Computed values

HfO6Sb2Tl2 in C2/m was studied in r2SCAN+rVV10, where its formation enthalpy equals -1.86 eV per atom. InIrSe3 in R-3 was studied in r²SCAN, where its energy spacing of the two uppermost valence bands equals 0.26 eV. InLaTe2 in R3m was studied in r2SCAN + SOC, where its valence-band spin splitting equals 0.00 meV, its valence-band linear Rashba/Dresselhaus spin-splitting coefficient equals 0.16 eV Å, its CB spin splitting equals 0.00 meV and its linear spin-splitting coefficient of the conduction band equals 0.11 eV Å. Within r²SCAN, Tl5Y3 in Cmcm is found to have a G-modulus of 24.0 GPa, a Young modulus of 63.5 GPa, a Poisson's ratio of 0.33, a volumetric mass density of 10 g/cm^3, a K of 60.4 GPa and a universal anisotropy index A^U of 0.25. Within r²SCAN, sodium scandium diphosphate (NaScP2O7) in P21/c is found to have a formation enthalpy of -2.84 eV per atom. As4Ca3Co3O16 in P21/c was studied in r2SCAN+U, where its computed lowest direct bandgap equals 3.24 eV. B4HoRe in Pbam was studied in r²SCAN, where its elastic constant C11 equals 525 GPa, its elastic constant C12 equals 109 GPa, its elastic constant C13 equals 109 GPa, its elastic constant C22 equals 525 GPa, its elastic constant C23 equals 115 GPa and its elastic constant C33 equals 483 GPa. Within HSE06, CoO6SnTe in P-31c is found to have a computed lowest direct bandgap of 3.20 eV and a computed band gap in the presence of spin-orbit coupling of 3.09 eV. GaNbRu2 in P4/mmm was studied in r²SCAN, where its optical dielectric constant (real part, 633 nm) equals 24 and its ε2 at 633 nm equals 29. Within r²SCAN, I2O4Pb3Te in Amm2 is found to have a mh* along b of 0.86 mₑ, a mh* along a of 1.0 mₑ and an effective mass of holes in the c direction of 2.7 mₑ. FeRu3Ta4 in I4/mmm was studied in r²SCAN, where its optical dielectric constant (real part, 633 nm) equals 9.2 and its ε2 at 633 nm equals 22. B4FeTa in P6/mmm was studied in r²SCAN, where its unscreened Drude plasma frequency ħω_p equals 2.68 eV, its energy of the lowest-lying plasmon equals 23.06 eV, its fraction of incident sunlight absorbed by an opaque specimen equals 45 %, its T_vis of a 10 nm film equals 20 % and its interband ε2 averaged over 800–2500 nm equals 35. Within r2SCAN+rVV10, Sn3GeS6 in P21/m is found to have an average QTAIM atomic volume of Sn of 18.0 Å3, an average QTAIM atomic volume of Ge of 20.6 Å3 and an average QTAIM atomic volume of S of 27.1 Å3. Within r²SCAN, Y2ZnAl2 in Immm is found to have a net spin moment of 0.20 μ_B/atom. CeCo2GeN in Cmcm was studied in r²SCAN, where its avg. Bader charge (Ce) equals 1.71 e, its avg. Bader charge (Co) equals 0.09 e, its avg. Bader charge (Ge) equals -0.41 e and its avg. Bader charge (N) equals -1.48 e. Cl6KNa2Tl in R3 was studied in r2SCAN+rVV10, where its K 3p orbital occupancy per atom equals 6.0, its centre of gravity of the occupied K 3p states with respect to the top of the valence band equals -10.85 eV, its Tl 6s orbital occupancy per atom equals 1.0, its centre of gravity of the occupied Tl 6s states with respect to the top of the valence band equals -5.16 eV, its Tl 6p orbital occupancy per atom equals 1.3 and its Cl 3p orbital occupancy per atom equals 5.6. K2NaIBr6 in P-1 was studied in r2SCAN+rVV10, where its I–Br nearest-neighbor distance equals 2.67 angstrom, its Na–Br nearest-neighbor distance equals 2.88 angstrom and its K–Br nearest-neighbor distance equals 3.32 angstrom. Cs3GdP2S8 in P21 was studied in r2SCAN+rVV10, where its net spin moment equals 0.50 μ_B/atom. MnSe8Ta4 in F-43m was studied in r2SCAN shifted to the HSE06 gap, where its n(0) equals 3.74, its clamped-ion dielectric permittivity ε(∞) equals 14.0, its refractive index at 589 nm equals 2.93, its E_onset (direct absorption, α = 1/μm) equals 0.87 eV, its computed excess of the optical onset over the energy gap equals 0.08 eV and its E_onset (direct absorption, α = 10/μm) equals 1.23 eV. AuSn in Pnma was studied in r²SCAN, where its energy width ΔE of the hyperbolic window equals 0.00 eV and its interband ε2 averaged over 800–2500 nm equals 45. C9H13EuN4O9 in P-1 was studied in HSE06, where its computed energy gap equals 1.69 eV. GaTiZr in P63/mmc was studied in r²SCAN, where its Ti–Ga nearest-neighbor distance equals 2.67 angstrom and its distance between nearest zirconium atoms equals 2.90 angstrom. BBr5Sc4 in C2/m was studied in r²SCAN, where its formation enthalpy equals -1.56 eV per atom. NbV3W4 in P4/mmm was studied in r²SCAN, where its formation enthalpy equals -0.04 eV per atom.